Task: estimate the HSE06 hybrid DFT result for a neutral F interstitial in Rb2CdSnTe4 [I-42m] (32-atom cell).
Answer: calculated width of the largest electronic gap close to EF 1.592 eV and calculated energy gap between occupied and unoccupied states 0.000 eV

Q: What does r2SCAN meta-GGA give for the (100) surface of UPb2 [Cmmm] (4.5 Å film)?
A: The D(E) averaged from about 0.2 eV below to about 0.2 eV above EF is 0.936 states/eV per atom, the spin polarization near EF is 26.29 % and the largest local spin magnetic moment μ_spin is 2.413 μB.

Q: What does r2SCAN meta-GGA give for the (100) surface of Ba6CaMg [I4/mmm] (9.5 Å film)?
A: The surface energy γ is 0.33 J/m2.

Task: estimate the HSE12s result for Sc2IrAg [P4/mmm].
Answer: D(E) averaged from about 0.4 eV below to about 0.4 eV above EF 0.460 states/eV per atom

Q: What does r2SCAN meta-GGA give for CaMnFeSi2 [I-4m2, No. 119]?
A: The D(E) averaged from about 0.4 eV below to about 0.4 eV above EF is 0.470 states/eV per atom, the spin polarization near EF is -14.92 % and the largest local spin magnetic moment μ_spin is 2.713 μB.

Q: What does vdW-DF3-opt2 give for a germanium atom occupying a gallium lattice site in CdGaSbS [R3m, No. 160] (1/7 substitution)?
A: The calculated energy gap between occupied and unoccupied states is 0.000 eV.

Q: What does r2SCAN meta-GGA give for Ba4SrAu [P21/m, No. 11]?
A: The separation of the closest pair of atoms is 3.269 Å.

Q: What does SevenNet-0 (machine-learned potential) give for the (110) surface of La5YAg4 [P4/mmm] (10.6 Å film)?
A: The surface energy γ is 0.49 J/m2.

Task: estimate the r2SCAN meta-GGA result for the (001) facet of NiNbO4 [C2/m, No. 12] (thickness t = 12.2 Å).
Answer: work function 6.52 eV

Q: What does HSE06 hybrid DFT give for a gallium atom occupying an aluminum lattice site (site 3 of 4) in CaY3Al8 [R3m, No. 160] (1/32 substitution)?
A: The D(E) averaged from about 0.4 eV below to about 0.4 eV above EF is 0.440 states/eV per atom.

Q: What does DFT-LDA give for an antimony atom occupying an indium lattice site in CsCl-type PdIn (1/16 substitution) (remark: doubtful: it includes the strain energy of another functional's geometry)?
A: The substitutional energy is 0.66 eV.

Task: estimate the GGA-PBEsol result for Ga5P3As2 [Imm2, No. 44].
Answer: me* 0.08 m₀

Q: What does r2SCAN+D3(BJ)-ATM give for Si substituting for In (site 3 of 3) in Pt3In2 [P63/mmc] (1 in 16)?
A: The D(E) averaged from about 0.4 eV below to about 0.4 eV above EF is 0.214 states/eV per atom.

Q: What does HSE06 hybrid DFT give for the (100) surface of Ag2GeS2Te [Imm2] (8.3 Å film)?
A: The calculated energy gap is 2.01 eV.

Task: estimate the optB88-vdW result for NbRu3 [I4/mmm, No. 139].
Answer: D(E) averaged from about 0.2 eV below to about 0.2 eV above EF 1.041 states/eV per atom and mean carrier speed at the Fermi energy 4.779 10⁵ m/s

Q: What does r2SCAN+rVV10 give for Ga5Al2As7 [Imm2, No. 44]?
A: The calculated width of the largest electronic gap close to EF is 1.391 eV and the calculated energy gap between occupied and unoccupied states is 1.391 eV.

Q: What does HSE06 hybrid DFT give for a scandium atom occupying an yttrium lattice site in CaYPd5Si2 [P4/mmm, No. 123] (1/4 substitution) (remark: doubtful: it includes the strain energy of another functional's geometry)?
A: The substitutional energy is 0.70 eV.

Q: What does rev-vdW-DF2 give for a neutral copper vacancy (next to 4 Ag, 6 Cu and 2 Ti) in Ti3AgCu4 [Pmm2, No. 25] (simulation box of 32 atoms)?
A: The D(E) averaged from about 0.4 eV below to about 0.4 eV above EF is 0.857 states/eV per atom.

Q: What does GLLB-SC give for SnHgS2 [P-3m1, No. 164]?
A: The me* is 0.38 m₀.

Task: estimate the HSE06 hybrid DFT result for Zn3S2Se [P3m1].
Answer: calculated width of the largest electronic gap close to EF 2.782 eV and calculated energy gap between occupied and unoccupied states 2.782 eV

Q: What does TM give for a zirconium atom occupying a scandium lattice site in ScBr2I [C2/m, No. 12] (1/8 substitution)?
A: The net spin magnetization integrated over the cell is 1 μB and the largest local spin magnetic moment μ_spin is 0.505 μB.

Q: What does BLYP give for the (010) facet of Mg2AgInSe4 [Cm, No. 8] (thickness t = 8.5 Å)?
A: The calculated Eg (direct) is 1.375 eV.

Q: What does TM give for the (10-10) surface of Cs3F2Cl [P-3m1] (15.2 Å film)?
A: The ionization potential is 5.27 eV.

Task: estimate the MACE-MPA-0 (machine-learned potential) result for a neutral Zn-on-Y antisite in YNi2Zn3 [P6/mmm] (36-atom cell, from the pure elements).
Answer: formation enthalpy 2.10 eV

Task: estimate the DFT-LDA result for V2CS2 [P-3m1].
Answer: D(E) averaged from about 0.2 eV below to about 0.2 eV above EF 0.324 states/eV per atom

Q: What does r2SCAN+SOC give for a neutral scandium vacancy in ScRu2Ga2 [P4/mbm, No. 127] (30-atom supercell, elemental reference states) (remark: doubtful: it includes the strain energy of another functional's geometry)?
A: The formation enthalpy is 0.46 eV.

Task: estimate the r2SCAN meta-GGA result for Be3HgSe4 [P-43m, No. 215].
Answer: reciprocal of the direction-averaged inverse hole effective mass 0.381 m₀ and formation energy referenced to the F-43m phases of HgSe and BeSe 89.77 meV per atom

Q: What does r2SCAN meta-GGA give for the (110) facet of TiV2Mo [Fm-3m, No. 225] (thickness t = 6.5 Å)?
A: The D(E) averaged from about 0.2 eV below to about 0.2 eV above EF is 1.489 states/eV per atom.

Task: estimate the PET-OMAD-S (machine-learned potential) result for BaMgAl [P4/nmm, No. 129].
Answer: atomic volume 31.2 Å3/atom

Q: What does BEEF-vdW give for a neutral Zr vacancy in Zr3Ni4Si2 [P31m] (27-atom cell)?
A: The D(E) averaged from about 0.4 eV below to about 0.4 eV above EF is 0.790 states/eV per atom.

Task: estimate the r2SCAN+D3(BJ)-ATM result for the (11-20) facet of BaOsF6 [R-3, No. 148] (thickness t = 7.5 Å).
Answer: ionization potential 5.60 eV

Task: estimate the HSE06 hybrid DFT result for a neutral Ti vacancy in Ta3WTi2C6 [P-1] (24-atom cell).
Answer: D(E) averaged from about 0.4 eV below to about 0.4 eV above EF 0.219 states/eV per atom